Q: What does r2SCAN meta-GGA give for a neutral Cd vacancy in Mg2Ag3Cd3 (space group P-6m2) (24-atom cell) (remark: doubtful)?
A: The density of states within about 0.4 eV of the Fermi energy is 0.279 states/eV per atom.

Q: What does r²SCAN+rVV10 give for InGa3NAs3 (space group Pm)?
A: The density of states within about 0.4 eV of the Fermi energy is 0.043 states/eV per atom.

Task: estimate the DFT (PBEsol) result for a neutral C interstitial in Y6GaAs2Se3 (space group C2/m) (36-atom cell) (remark: doubtful: it relaxed to a cell whose proportions differ from the given one's by over 8%).
Answer: density of states within about 0.4 eV of the Fermi energy 0.304 states/eV per atom

Task: estimate the DFT (PBEsol) result for substitutional Sr on the Ca site in CaPd3Au2 (space group P6/mmm) (substituted fraction x = 1/6).
Answer: density of states within about 0.4 eV of the Fermi energy 0.574 states/eV per atom

Q: What does HSE06 hybrid DFT give for substitutional Sb on the Mo site in Mo2ReSnS8 (space group Cm) (substituted fraction x = 1/4)?
A: The density of states within about 0.4 eV of the Fermi energy is 0.152 states/eV per atom.

Task: estimate the DFT-LDA result for a neutral Ca monovacancy in CaMg2LaAg4 (space group R-3m) (32-atom host supercell).
Answer: density of states within about 0.4 eV of the Fermi energy 0.559 states/eV per atom

Q: What does DFT-LDA give for a neutral Pd antisite on the Ga site in RhPdGa (space group I4mm) (27-atom host supercell)?
A: The density of states within about 0.4 eV of the Fermi energy is 0.802 states/eV per atom.

Task: estimate the DFT-LDA result for TiNb2Cu (space group P4mm).
Answer: density of states within about 0.4 eV of the Fermi energy 1.040 states/eV per atom

Task: estimate the r2SCAN meta-GGA result for substitutional In on the Au site (next to 6 Al and 4 Au) in Au3Al2 (space group Pnma) (substituted fraction x = 1/24).
Answer: density of states within about 0.4 eV of the Fermi energy 0.218 states/eV per atom

Task: estimate the WC result for Sn substituting for Zn (site 1 of 2) in CaNi2Zn3 (space group P6/mmm) (11.1% Sn).
Answer: density of states within about 0.4 eV of the Fermi energy 0.514 states/eV per atom

Q: What does HSE12s give for substitutional Al on the Ga site in Y2PdGa (space group P4/mmm) (substituted fraction x = 1/8)?
A: The density of states within about 0.4 eV of the Fermi energy is 0.483 states/eV per atom.

Q: What does DFT (PBEsol) give for substitutional Ga on the Sn site in SnInO4 (space group I-4m2) (substituted fraction x = 1/5)?
A: The density of states within about 0.4 eV of the Fermi energy is 1.091 states/eV per atom.

Task: estimate the r²SCAN+rVV10 result for a neutral C monovacancy (next to 3 Cr and 3 Ti) in Ti3CrC4 (space group R-3m) (32-atom host supercell).
Answer: density of states within about 0.4 eV of the Fermi energy 0.334 states/eV per atom, spin polarisation of the electronic states near the Fermi level 36.10 %, total magnetization of the cell 6.702 μ_B and maximum local spin moment 1.873 μ_B

Task: estimate the r2SCAN meta-GGA result for substitutional Hg on the Ga site in Y2Zn4GaAl3 (space group P-4m2) (substituted fraction x = 1/4).
Answer: density of states within about 0.4 eV of the Fermi energy 0.251 states/eV per atom

Q: What does DFT (PBEsol) give for a neutral N interstitial in SrAgSi (space group I-4m2) (30-atom cell)?
A: The density of states within about 0.4 eV of the Fermi energy is 0.505 states/eV per atom.

Q: What does rSCAN give for a sheet of Nb2Pt2SeS3Te4?
A: The density of states within about 0.4 eV of the Fermi energy is 0.476 states/eV per atom.

Q: What does AM05 give for Fe3Co2NiGe3 (space group Amm2)?
A: The density of states within about 0.4 eV of the Fermi energy is 0.995 states/eV per atom, the spin polarisation of the electronic states near the Fermi level is -68.31 % and the maximum local spin moment is 2.411 μ_B.

Task: estimate the r2SCAN meta-GGA result for HfNb5C4 (space group P-1).
Answer: density of states within about 0.4 eV of the Fermi energy 0.409 states/eV per atom

Task: estimate the r2SCAN meta-GGA result for Au substituting for Pd in CoPt2Pd (space group P4/mmm) (1 in 8).
Answer: density of states within about 0.4 eV of the Fermi energy 0.893 states/eV per atom, spin polarisation of the electronic states near the Fermi level -39.69 % and maximum local spin moment 2.255 μ_B

Q: What does r2SCAN meta-GGA give for Au4InSi (space group P-1)?
A: The density of states within about 0.4 eV of the Fermi energy is 0.291 states/eV per atom.

Q: What does r2SCAN meta-GGA give for a neutral Ti monovacancy (site 3 of 4) in Ti5Nb3C4 (space group Cm) (24-atom host supercell)?
A: The density of states within about 0.4 eV of the Fermi energy is 0.521 states/eV per atom.

Q: What does rMS-RPBEl give for CaAg2Zn2 (space group I4/mmm)?
A: The density of states within about 0.4 eV of the Fermi energy is 0.416 states/eV per atom.

Q: What does DFT (PBEsol) give for substitutional B on the C site (next to 3 Hf and 3 Zr) in Hf3Zr2C2N3 (space group Cm) (substituted fraction x = 1/6)?
A: The density of states within about 0.4 eV of the Fermi energy is 0.247 states/eV per atom.

Q: What does AM05 give for Ti4O5 (space group I4/m)?
A: The density of states within about 0.4 eV of the Fermi energy is 0.478 states/eV per atom.